DFT results

rocksalt-structured AlN with 2.08% of its cation sites taken by Li and 4.17% by Si, relaxed lattice parameters and positions (zero stress), one Al₄₅Si₂LiN₄₈ SQS, no configurational averaging
functional: r²SCAN+rVV10
volume/cation: 16.36 Å3

Pca2₁ HfO₂ with 6.25% Ba on cation sites, compensated by vacancies on 3.12% of O sites, (111) film, 0% biaxial strain, one Hf₃₀Ba₂O₆₂ SQS
functional: r²SCAN+rVV10
volume/cation: 33.73 Å3
d_polar, anion average, referenced to fluorite sites: 0.295 Å
(σ_xx + σ_yy)/2 with z along the plane normal, tensile positive: -0.2 GPa

polar orthorhombic HfO₂ (space group Pca2_1) with 6.25% of the cations replaced by La and 6.25% by Nb, (001) thin film, in-plane biaxial strain 0%, one Hf₂₈La₂Nb₂O₆₄ quasirandom supercell, homogeneous ferroelectric switching along the polar/spacer layer-exchange path
functional: r²SCAN+rVV10
volume per cation site (TS): 33.79 Å3
calculated E_g (at the transition state): 3.69 eV

Pca2₁ Hf₀.₅Zr₀.₅O₂ with 3.12% Sr on cation sites, compensated by vacancies on 1.56% of O sites, Zr₁₆Hf₁₅SrO₆₃ SQS (one configuration), (001) film strained biaxially by 0%, collective polarization reversal, o-t-o path
functional: r²SCAN+rVV10
volume per cation site (TS): 33.81 Å3
calculated E_g (at the transition state): 4.25 eV

polar orthorhombic (Pca21) ZrO2, (011) film at 0% biaxial strain, lowest unconstrained path found for polarization reversal in 32 formula units
functional: r²SCAN+rVV10
volume per cation site (TS): 34.09 Å3
calculated E_g (at the transition state): 4.72 eV

zinc blende ZnO with Ga on 4.17% of the cation sites and compensating vacancies on 2.08% of the cation sites, stress-free, one quasi-random Zn45Ga2O48 cell
functional: r²SCAN+rVV10
volume/cation: 23.34 Å3

polar orthorhombic (Pca21) Hf0.5Zr0.5O2 with Ga on 12.5% of the cation sites and compensating vacancies on 3.12% of the O sites, (001) film at -2% biaxial strain, one quasi-random Hf14Zr14Ga4O62 cell, uniform polarization reversal with oxygen crossing the cation planes, through Pbcm
functional: r²SCAN+rVV10
remark: includes an atom's hop to another site
volume per cation site (TS): 32.25 Å3
calculated E_g (at the transition state): 4.09 eV

antipolar orthorhombic Pbca Hf₀.₅Zr₀.₅O₂ with cation fractions of 6.25% strontium and 12.5% tantalum, relaxed lattice parameters and positions (zero stress), one Hf₁₃Zr₁₃Ta₄Sr₂O₆₄ SQS, no configurational averaging
functional: r²SCAN+rVV10
volume/cation: 33.55 Å3

wurtzite AlN with Ca on 4.17% of the cation sites and Sn on 4.17% of the cation sites, stress-free, one quasi-random Al44Ca2Sn2N48 cell, lowest unconstrained path found for polarization reversal in 48 formula units
functional: r²SCAN+rVV10
volume per cation site (TS): 21.99 Å3
lattice parameter ratio c/a of the transition-state structure: 1.612
calculated E_g (at the transition state): 3.22 eV

ferroelectric orthorhombic Hf₀.₅Zr₀.₅O₂ (space group Pca21) with 1.56% of the anion sites occupied by N and 1.56% by F, fully relaxed, one Hf₁₆Zr₁₆O₆₂NF SQS, uniform switching through the tetragonal P4_2/nmc structure
functional: r²SCAN+rVV10
volume per cation site (TS): 33.57 Å3
calculated E_g (at the transition state): 4.52 eV

rocksalt-structured AlN with 4.17% of its cation sites taken by Be and 4.17% by Si, relaxed lattice parameters and positions (zero stress), one Al₄₄Be₂Si₂N₄₈ SQS, no configurational averaging
functional: r²SCAN+rVV10
volume/cation: 16.26 Å3

non-polar orthorhombic (Pbcn) HfO2 with Ca on 3.12% of the cation sites and Nb on 6.25% of the cation sites, stress-free, one quasi-random Hf29Nb2CaO64 cell
functional: r²SCAN+rVV10
volume/cation: 36.48 Å3

wurtzite ZnO containing 16.7 at.% manganese relative to total cations, relaxed lattice parameters and positions (zero stress), one Zn₄₀Mn₈O₄₈ SQS, no configurational averaging
functional: r²SCAN+rVV10
volume/cation: 23.87 Å3
c/a ratio: 1.609
mean wurtzite internal parameter u: 0.3799
N↑ − N↓ spin moment per cell, starting from parallel spins: 40 Bohr magnetons

polar orthorhombic Hf₀.₅Zr₀.₅O₂ (space group Pca2_1) with 3.12% of the cations replaced by Mg and 6.25% by Ta, relaxed lattice parameters and positions (zero stress), one Zr₁₅Hf₁₄Ta₂MgO₆₄ SQS, no configurational averaging
functional: r²SCAN+rVV10
volume/cation: 33.28 Å3
d_polar, anion average, referenced to fluorite sites: 0.282 Å

zinc blende AlN with Be on 8.33% of the cation sites and Si on 8.33% of the cation sites, stress-free, one quasi-random Al40Be4Si4N48 cell
functional: r²SCAN+rVV10
volume/cation: 20.14 Å3

polar orthorhombic HfO₂ (space group Pca2_1) with 6.25% of the cations replaced by Y and 3.12% by Mo, σ = 0, Hf₂₉Y₂MoO₆₄ SQS (one configuration), homogeneous P reversal through Pbcm, O anions traversing the metal planes
functional: r²SCAN+rVV10
volume per cation site (TS): 32.59 Å3
calculated E_g (at the transition state): 2.19 eV

polar orthorhombic Hf₀.₅Zr₀.₅O₂ (space group Pca2_1) with 6.25% of the cations replaced by Y and 6.25% by P, σ = 0, Hf₁₄Zr₁₄Y₂P₂O₆₄ SQS (one configuration), homogeneous P reversal through Pbcm, O anions traversing the metal planes
functional: r²SCAN+rVV10
volume per cation site (TS): 33.12 Å3
calculated E_g (at the transition state): 4.11 eV

polar orthorhombic (Pca21) ZrO2 with Mg on 3.12% of the cation sites and Ta on 6.25% of the cation sites, stress-free, one quasi-random Zr29Ta2MgO64 cell, uniform polarization reversal with oxygen crossing the cation planes, through Pbcm
functional: r²SCAN+rVV10
volume per cation site (TS): 32.81 Å3
calculated E_g (at the transition state): 4.13 eV

Pca2₁ HfO₂ with 6.25% Lu on cation sites, compensated by vacancies on 1.56% of O sites, (001) thin film, in-plane biaxial strain -2%, one Hf₃₀Lu₂O₆₃ quasirandom supercell, homogeneous ferroelectric switching along the polar/spacer layer-exchange path
functional: r²SCAN+rVV10
volume per cation site (TS): 32.42 Å3
calculated E_g (at the transition state): 4.21 eV

wurtzite Al0.75Sc0.25N with Zr on 6.25% of the cation sites and compensating vacancies on 2.08% of the cation sites, (0001) film at -3% biaxial strain, one quasi-random Al32Sc12Zr3N48 cell, uniform polarization reversal through the layered hexagonal structure
functional: r²SCAN+rVV10
volume per cation site (TS): 20.62 Å3
lattice parameter ratio c/a of the transition-state structure: 1.484
calculated E_g (at the transition state): 2.14 eV

polar orthorhombic (Pca21) Hf0.25Zr0.75O2 with Sr on 6.25% of the cation sites and compensating vacancies on 3.12% of the O sites, stress-free, one quasi-random Zr23Hf7Sr2O62 cell, lowest unconstrained path found for polarization reversal in 32 formula units
functional: r²SCAN+rVV10
volume per cation site (TS): 33.86 Å3
calculated E_g (at the transition state): 4.11 eV

polar orthorhombic (Pca21) HfO2 with Sr on 3.12% of the cation sites and Mo on 3.12% of the cation sites, stress-free, one quasi-random Hf30SrMoO64 cell
functional: r²SCAN+rVV10
volume/cation: 33.40 Å3
d_polar, anion average, referenced to fluorite sites: 0.283 Å

Zn/Hf co-substituted wurtzite AlN with cation-site fractions of 8.33% Zn and 8.33% Hf, (0001)-oriented film at +1% epitaxial strain, biaxial, one Al₄₀Zn₄Hf₄N₄₈ special quasirandom structure, uniform switching through the hexagonal layered (h-BN-type) phase
functional: r²SCAN+rVV10
volume per cation site (TS): 19.72 Å3
lattice parameter ratio c/a of the transition-state structure: 1.399
calculated E_g (at the transition state): 2.54 eV

Zn/Si co-substituted wurtzite AlN with cation-site fractions of 16.7% Zn and 16.7% Si, (0001)-oriented film at -2% epitaxial strain, biaxial, one Al₃₂Zn₈Si₈N₄₈ special quasirandom structure, uniform switching through the hexagonal layered (h-BN-type) phase
functional: r²SCAN+rVV10
volume per cation site (TS): 19.68 Å3
lattice parameter ratio c/a of the transition-state structure: 1.624
calculated E_g (at the transition state): 2.73 eV